First-principles data

O elimination from cyclo[CH(O)CHCHCHCHCH]* to give C$_{6}$H$_{6}$* and O* on the (321) facet of Mo by harmonic transition-state theory on rev-vdW-DF2 (remark: this method missed its lab check on barriers) => log10(k$_{1}$/s⁻¹), forward step, T = 200 °C 11.7, log10(k$_{1}$/s⁻¹), forward step, T = 300 °C 12.1, log10(k$_{1}$/s⁻¹), forward step, T = 400 °C 12.3, log10 of the reverse rate constant in s⁻¹ at 300 °C, per site at unit coverages -2.6
NH(a) + O(a) → OH(a) + N(a) on Cu(111) by harmonic transition-state theory on r2SCAN+rVV10//rev-vdW-DF2 (remark: the same calculation in rev-vdW-DF2 missed its lab check on barriers) => log10 of the forward rate coefficient in s⁻¹ per surface site at 200 °C, for unit coverages of the reactants -3.1, log10 of the forward rate coefficient in s⁻¹ per surface site at 300 °C, for unit coverages of the reactants -0.2, log10 of the forward rate coefficient in s⁻¹ per surface site at 400 °C, for unit coverages of the reactants 1.8, log10 of the reverse rate constant in s⁻¹ at 300 °C, per site at unit coverages 5.3
the reaction (CH3)2NNH2* → N(CH3)2* + NH2* on Ru(0001) by harmonic transition-state theory on r2SCAN+rVV10//rev-vdW-DF2 (remark: the same calculation in rev-vdW-DF2 missed its lab check on barriers) => log10(k$_{1}$/s⁻¹), forward step, T = 200 °C 9.3, log10(k$_{1}$/s⁻¹), forward step, T = 300 °C 10.0, log10(k$_{1}$/s⁻¹), forward step, T = 400 °C 10.5, log10 of the reverse rate constant in s⁻¹ at 300 °C, per site at unit coverages -4.8, log10 of the reactive sticking coefficient at 300 °C 0.0
*CH$_{3}$NH$_{2}$ → *CH$_{2}$NH$_{2}$ + *H on C54-TiSi$_{2}$(111) (Si-terminated) by harmonic transition-state theory on optB88-vdW//rev-vdW-DF2 (remark: the same calculation in rev-vdW-DF2 missed its lab check on barriers; the barrier may be too low, as DFT didn't follow the whole path) => log10(k$_{1}$/s⁻¹), forward step, T = 200 °C -1.4, log10(k$_{1}$/s⁻¹), forward step, T = 300 °C 1.0, log10(k$_{1}$/s⁻¹), forward step, T = 400 °C 2.6, log10 of the reverse rate constant in s⁻¹ at 300 °C, per site at unit coverages 2.7, log10 of the reactive sticking coefficient at 300 °C -9.1
SiCl(CH$_{3}$)$_{3}$* dissociation to Si(CH$_{3}$)$_{3}$* + Cl* at the (110) surface of tungsten by harmonic transition-state theory on RPBE//rev-vdW-DF2 (remark: the reactant is unbound in this method, so this means little) => log10(k$_{1}$/s⁻¹), forward step, T = 200 °C 4.8, log10(k$_{1}$/s⁻¹), forward step, T = 300 °C 6.1, log10(k$_{1}$/s⁻¹), forward step, T = 400 °C 7.0
surface reaction cyclo[C(CHCH$_{2}$)CHCHCHCH](ads) → cyclo[C(CHCH)CHCHCHCH](ads) + H(ads) on Ir(111) by harmonic transition-state theory on optB88-vdW//rev-vdW-DF2 (remark: the same calculation in rev-vdW-DF2 missed its lab check on barriers) => log10(k$_{1}$/s⁻¹), forward step, T = 200 °C 5.6, log10(k$_{1}$/s⁻¹), forward step, T = 300 °C 7.0, log10(k$_{1}$/s⁻¹), forward step, T = 400 °C 7.9, log10 of the reverse rate constant in s⁻¹ at 300 °C, per site at unit coverages 7.0
the reaction Ta(NH2)Cl4* → Ta(NH2)Cl3* + Cl* on N-terminated ε-TaN(10-11) by harmonic transition-state theory on r2SCAN+rVV10//rev-vdW-DF2 (remark: the same calculation in rev-vdW-DF2 missed its lab check on barriers; a bond is so stretched that an adsorbate may be little more than its pieces) => log10(k$_{1}$/s⁻¹), forward step, T = 200 °C 12.0, log10(k$_{1}$/s⁻¹), forward step, T = 300 °C 12.1, log10(k$_{1}$/s⁻¹), forward step, T = 400 °C 12.1
surface decomposition of CH$_{3}$O* to HCHO* + H* on the Si termination of Mo$_{3}$Si(110) by harmonic transition-state theory on r2SCAN+rVV10//rev-vdW-DF2 (remark: the same calculation in rev-vdW-DF2 missed its lab check on barriers) => log10(k$_{1}$/s⁻¹), forward step, T = 200 °C 0.6, log10(k$_{1}$/s⁻¹), forward step, T = 300 °C 2.6, log10(k$_{1}$/s⁻¹), forward step, T = 400 °C 4.0, log10 of the reverse rate constant in s⁻¹ at 300 °C, per site at unit coverages 9.9
the reaction Al(N(CH3)2)I2* → AlI2* + N(CH3)2* on Al-terminated Al3Ti(110) by harmonic transition-state theory on RPBE//rev-vdW-DF2 => log10(k$_{1}$/s⁻¹), forward step, T = 200 °C 5.8, log10(k$_{1}$/s⁻¹), forward step, T = 300 °C 7.2, log10(k$_{1}$/s⁻¹), forward step, T = 400 °C 8.1, log10 of the reverse rate constant in s⁻¹ at 300 °C, per site at unit coverages 6.9, log10 of the reactive sticking coefficient at 300 °C -0.4
Al(CH$_{3}$CH(CH$_{2}$)CH$_{3}$)2* + ScI$_{3}$* → Al(CH$_{3}$CH(CH$_{2}$)CH$_{3}$)2I* + ScI$_{2}$* on the Al/Sc-terminated Al$_{3}$Sc(111) surface by harmonic transition-state theory on optB88-vdW//rev-vdW-DF2 (remark: the same calculation in rev-vdW-DF2 missed its lab check on barriers; close to its periodic image, so may depend on the cell's size) => log10 of the forward rate coefficient in s⁻¹ per surface site at 200 °C, for unit coverages of the reactants -2.3, log10 of the forward rate coefficient in s⁻¹ per surface site at 300 °C, for unit coverages of the reactants 0.3, log10 of the forward rate coefficient in s⁻¹ per surface site at 400 °C, for unit coverages of the reactants 2.2
CH$_{3}$CH$_{2}$CH$_{2}$CH* dissociation to CH$_{3}$CH$_{2}$CH$_{2}$C* + H* at the (111) surface of rhodium by harmonic transition-state theory on r2SCAN+rVV10//rev-vdW-DF2 (remark: the same calculation in rev-vdW-DF2 missed its lab check on barriers; the slab's lower magnetic state isn't used) => log10(k$_{1}$/s⁻¹), forward step, T = 200 °C 13.0, log10(k$_{1}$/s⁻¹), forward step, T = 300 °C 13.1, log10(k$_{1}$/s⁻¹), forward step, T = 400 °C 13.1, log10 of the reverse rate constant in s⁻¹ at 300 °C, per site at unit coverages 5.2
SiC_ad → C$_{ad}$ + Si_ad on Al/Ni-terminated NiAl(110) by harmonic transition-state theory on optB88-vdW//rev-vdW-DF2 (remark: the same calculation in rev-vdW-DF2 missed its lab check on barriers) => log10(k$_{1}$/s⁻¹), forward step, T = 200 °C 4.4, log10(k$_{1}$/s⁻¹), forward step, T = 300 °C 5.8, log10(k$_{1}$/s⁻¹), forward step, T = 400 °C 6.8, log10 of the reverse rate constant in s⁻¹ at 300 °C, per site at unit coverages 5.9
Al(N(CH$_{3}$)$_{2}$)3I* → Al(N(CH$_{3}$)$_{2}$)3* + I* on the Al-terminated γ-TiAl(110) surface by harmonic transition-state theory on r2SCAN+rVV10//rev-vdW-DF2 (remark: the same calculation in rev-vdW-DF2 missed its lab check on barriers; the slab's lower magnetic state isn't used) => log10(k$_{1}$/s⁻¹), forward step, T = 200 °C 4.3, log10(k$_{1}$/s⁻¹), forward step, T = 300 °C 5.9, log10(k$_{1}$/s⁻¹), forward step, T = 400 °C 7.1, log10 of the reverse rate constant in s⁻¹ at 300 °C, per site at unit coverages 2.9
the reaction MoCl5* + SiI3* → MoCl4* + SiClI3* on Si-terminated tetragonal MoSi2(112) by harmonic transition-state theory on r2SCAN+rVV10//rev-vdW-DF2 (remark: the same calculation in rev-vdW-DF2 missed its lab check on barriers; close to its periodic image, so may depend on the cell's size; a much lower path may exist; only an estimate, as no saddle converged; further bonds break past the saddle) => log10 of the forward rate coefficient in s⁻¹ per surface site at 200 °C, for unit coverages of the reactants -2.1, log10 of the forward rate coefficient in s⁻¹ per surface site at 300 °C, for unit coverages of the reactants 0.3, log10 of the forward rate coefficient in s⁻¹ per surface site at 400 °C, for unit coverages of the reactants 2.0
surface reaction SiH$_{2}$* → SiH* + H* on the Si-terminated PtSi(011) surface (axes b < a < c) by harmonic transition-state theory on RPBE//rev-vdW-DF2 => log10(k$_{1}$/s⁻¹), forward step, T = 200 °C 7.3, log10(k$_{1}$/s⁻¹), forward step, T = 300 °C 8.3, log10(k$_{1}$/s⁻¹), forward step, T = 400 °C 9.0, log10 of the reverse rate constant in s⁻¹ at 300 °C, per site at unit coverages 4.8
the reaction CHNH* → HCN* + H* on Al-terminated RuAl(100) by harmonic transition-state theory on optB88-vdW//rev-vdW-DF2 (remark: the same calculation in rev-vdW-DF2 missed its lab check on barriers; a much lower path may exist) => log10(k$_{1}$/s⁻¹), forward step, T = 200 °C -4.3, log10(k$_{1}$/s⁻¹), forward step, T = 300 °C -1.2, log10(k$_{1}$/s⁻¹), forward step, T = 400 °C 1.0, log10 of the reverse rate constant in s⁻¹ at 300 °C, per site at unit coverages 1.0
reaction Ti(N(CH3)2)2(NH)* → Ti(HN(CH3)2)(N(CH3)2)N* on N/Ti-terminated TiN(100) by harmonic transition-state theory on RPBE//rev-vdW-DF2 => log10(k$_{1}$/s⁻¹), forward step, T = 200 °C -1.9, log10(k$_{1}$/s⁻¹), forward step, T = 300 °C 0.7, log10(k$_{1}$/s⁻¹), forward step, T = 400 °C 2.6, base-10 logarithm of the reverse reaction rate constant in s⁻¹ at 300 °C 7.5
splitting of chemisorbed CH$_{3}$CH(CH$_{3}$)NC(CH$_{3}$)N into adsorbed CH$_{3}$CH(CH$_{3}$)NCCH$_{3}$ and a nitrogen adatom on Al-terminated θ-CuAl$_{2}$(001) by harmonic transition-state theory on optB88-vdW//rev-vdW-DF2 (remark: the same calculation in rev-vdW-DF2 missed its lab check on barriers) => log10(k$_{1}$/s⁻¹), forward step, T = 200 °C 3.8, log10(k$_{1}$/s⁻¹), forward step, T = 300 °C 5.3, log10(k$_{1}$/s⁻¹), forward step, T = 400 °C 6.3, log10 of the reverse rate constant in s⁻¹ at 300 °C, per site at unit coverages 4.9
elementary step Mo(NH)(OH)Cl$_{2}$* → Mo(OH)Cl$_{2}$* + NH* on the Mo/N termination of β-Mo$_{2}$N(001) by harmonic transition-state theory on r2SCAN+rVV10//rev-vdW-DF2 (remark: the same calculation in rev-vdW-DF2 missed its lab check on barriers; the program warned about an electronic state) => log10(k$_{1}$/s⁻¹), forward step, T = 200 °C -2.4, log10(k$_{1}$/s⁻¹), forward step, T = 300 °C 0.3, log10(k$_{1}$/s⁻¹), forward step, T = 400 °C 2.1
reaction RhCl(CO)2* + Si* → Rh(CO)2* + SiCl* on Si-terminated MnP-type RhSi(011) (axes b < a < c) by harmonic transition-state theory on rev-vdW-DF2 (remark: this method missed its lab check on barriers) => log10 of the forward rate coefficient in s⁻¹ per surface site at 200 °C, for unit coverages of the reactants 5.1, log10 of the forward rate coefficient in s⁻¹ per surface site at 300 °C, for unit coverages of the reactants 6.6, log10 of the forward rate coefficient in s⁻¹ per surface site at 400 °C, for unit coverages of the reactants 7.7, log10 of the reverse rate constant in s⁻¹ at 300 °C, per site at unit coverages 3.0
the reaction Si3H8* → SiH3SiHSiH3* + H* on Ni/Si-terminated NiSi(111) precovered with 2.6 Si per nm², 1.16 nm² cell by harmonic transition-state theory on r2SCAN+rVV10//rev-vdW-DF2 (remark: the same calculation in rev-vdW-DF2 missed its lab check on clean surfaces' barriers) => log10(k$_{1}$/s⁻¹), forward step, T = 200 °C 9.9, log10(k$_{1}$/s⁻¹), forward step, T = 300 °C 10.2, log10(k$_{1}$/s⁻¹), forward step, T = 400 °C 10.4, log10 of the reverse rate constant in s⁻¹ at 300 °C, per site at unit coverages 2.1, log10 of the reactive sticking coefficient at 300 °C -2.2
reaction Co(tmeda)Cl2* → Co(CH3N(CH2)CH2CH2N(CH3)CH3)Cl2* + H* on Al/Co-terminated CoAl(110), tmeda: tetramethylethylenediamine by harmonic transition-state theory on RPBE//rev-vdW-DF2 (remark: may include the slab's own magnetism) => log10(k$_{1}$/s⁻¹), forward step, T = 200 °C -1.2, log10(k$_{1}$/s⁻¹), forward step, T = 300 °C 1.0, log10(k$_{1}$/s⁻¹), forward step, T = 400 °C 2.5
reaction tmeda* → CH3N(CH3)CH2CHN(CH3)CH3* + H* on Ni(111), tmeda: tetramethylethylenediamine by harmonic transition-state theory on r2SCAN+rVV10//rev-vdW-DF2 (remark: the same calculation in rev-vdW-DF2 missed its lab check on barriers) => log10(k$_{1}$/s⁻¹), forward step, T = 200 °C 7.9, log10(k$_{1}$/s⁻¹), forward step, T = 300 °C 9.0, log10(k$_{1}$/s⁻¹), forward step, T = 400 °C 9.8, log10 of the reverse rate constant in s⁻¹ at 300 °C, per site at unit coverages 6.2, log10 of the reactive sticking coefficient at 300 °C 0.0
the reaction CH3CH(C)NC(CH3)NCH(CH)CH3* → CH3CH(C)NC(CH3)N* + CH3CHCH* on Co(0001) by harmonic transition-state theory on optB88-vdW//rev-vdW-DF2 (remark: the same calculation in rev-vdW-DF2 missed its lab check on barriers) => log10(k$_{1}$/s⁻¹), forward step, T = 200 °C 4.1, log10(k$_{1}$/s⁻¹), forward step, T = 300 °C 5.7, log10(k$_{1}$/s⁻¹), forward step, T = 400 °C 6.9, log10 of the reverse rate constant in s⁻¹ at 300 °C, per site at unit coverages 0.3
dissociation of adsorbed CH$_{3}$Br into CH$_{3}$* and Br* on Si-terminated t-WSi$_{2}$(112) (tetragonal) by harmonic transition-state theory on RPBE//rev-vdW-DF2 => log10(k$_{1}$/s⁻¹), forward step, T = 200 °C 5.9, log10(k$_{1}$/s⁻¹), forward step, T = 300 °C 7.0, log10(k$_{1}$/s⁻¹), forward step, T = 400 °C 7.7, log10 of the reverse rate constant in s⁻¹ at 300 °C, per site at unit coverages -13.2, log10 of the reactive sticking coefficient at 300 °C -8.4
surface reaction Al(C$_{2}$H$_{5}$)$_{2}$Cl_ads → Al(C$_{2}$H$_{5}$)$_{2}$_ads + Cl_ads on RhAl(110), Al/Rh termination by harmonic transition-state theory on r2SCAN+rVV10//rev-vdW-DF2 (remark: the same calculation in rev-vdW-DF2 missed its lab check on barriers) => log10(k$_{1}$/s⁻¹), forward step, T = 200 °C 10.6, log10(k$_{1}$/s⁻¹), forward step, T = 300 °C 11.2, log10(k$_{1}$/s⁻¹), forward step, T = 400 °C 11.6, log10 of the reverse rate constant in s⁻¹ at 300 °C, per site at unit coverages 10.4, log10 of the reactive sticking coefficient at 300 °C 0.0
surface decomposition of SiBrCl$_{3}$* to SiBrCl$_{2}$* + Cl* on the Si termination of NbSi$_{2}$(10$\bar{1}$2) by harmonic transition-state theory on RPBE//rev-vdW-DF2 (remark: the reactant is unbound in this method, so this means little) => log10(k$_{1}$/s⁻¹), forward step, T = 200 °C 4.7, log10(k$_{1}$/s⁻¹), forward step, T = 300 °C 6.1, log10(k$_{1}$/s⁻¹), forward step, T = 400 °C 7.0